Calculated properties

Al2PAs [Pmn21]
functional: DFT (PBEsol)
longitudinal wave speed c_L in a polycrystal: 6.606 km/s
speed of sound (shear waves, polycrystal): 3.651 km/s
elastic-constant Debye temperature T_D: 434.6 K

TlCaCl3 [Pm-3m], with the lattice vectors of CsCaCl3
functional: MACE-MPA-0 (machine-learned potential)
longitudinal wave speed c_L in a polycrystal: 3.082 km/s
speed of sound (shear waves, polycrystal): 1.684 km/s
elastic-constant Debye temperature T_D: 174.7 K